{"formula": "TiVS2Se2", "sg": "P3m1", "xc": "DFT (LDA)", "remark": "doubtful: it includes the strain energy of another functional's geometry", "formation energy per atom [eV/atom]": -1.00}
{"formula": "SrLa₂SnO₆", "sg": "P2₁/c, monoclinic", "xc": "RPBE", "remark": "doubtful: it includes the strain energy of another functional's geometry", "formation energy per atom [eV/atom]": -2.52}